DFT results

At the r2SCAN with spin–orbit coupling level, CsAgMgS2 (Cmme) shows a valence-band spin splitting of 0.00 meV, a linear-in-k valence-band spin-splitting parameter of 0.00 eV Å, a magnitude of the conduction-band spin splitting of 0.00 meV and a conduction-band spin-splitting coefficient α of 0.00 eV Å.
According to r2SCAN with spin–orbit coupling, LiMgAsO4 (Cmcm) has a valence-band spin splitting of 0.00 meV, a linear-in-k valence-band spin-splitting parameter of 0.00 eV Å, a magnitude of the conduction-band spin splitting of 0.00 meV and a conduction-band spin-splitting coefficient α of 0.00 eV Å.
According to r2SCAN with spin–orbit coupling, Rb3AgMg2Cl8 (P-3m1) has a valence-band spin splitting of 0.00 meV, a linear-in-k valence-band spin-splitting parameter of 0.00 eV Å, a magnitude of the conduction-band spin splitting of 0.00 meV and a conduction-band spin-splitting coefficient α of 0.00 eV Å.
At the r2SCAN with spin–orbit coupling level, C6H6N2S (P21/c) shows a valence-band spin splitting of 0.00 meV, a linear-in-k valence-band spin-splitting parameter of 0.00 eV Å, a magnitude of the conduction-band spin splitting of 0.00 meV and a conduction-band spin-splitting coefficient α of 0.00 eV Å.
At the r2SCAN with spin–orbit coupling level, HgAuF5 (P-1) shows a valence-band spin splitting of 0.00 meV, a linear-in-k valence-band spin-splitting parameter of 0.00 eV Å, a magnitude of the conduction-band spin splitting of 0.00 meV and a conduction-band spin-splitting coefficient α of 0.00 eV Å.
According to r2SCAN with spin–orbit coupling, C7H3AgN2O2S (P21/c) has a valence-band spin splitting of 0.00 meV, a linear-in-k valence-band spin-splitting parameter of 0.00 eV Å, a magnitude of the conduction-band spin splitting of 0.00 meV and a conduction-band spin-splitting coefficient α of 0.00 eV Å.
According to r2SCAN with spin–orbit coupling, CsK5O2I2 (Cmmm) has a valence-band spin splitting of 0.00 meV, a linear-in-k valence-band spin-splitting parameter of 0.00 eV Å, a magnitude of the conduction-band spin splitting of 0.00 meV and a conduction-band spin-splitting coefficient α of 0.00 eV Å.
At the r2SCAN with spin–orbit coupling level, CsK2AgCl4 (Cmcm) shows a valence-band spin splitting of 0.00 meV, a linear-in-k valence-band spin-splitting parameter of 0.00 eV Å, a magnitude of the conduction-band spin splitting of 0.00 meV and a conduction-band spin-splitting coefficient α of 0.00 eV Å.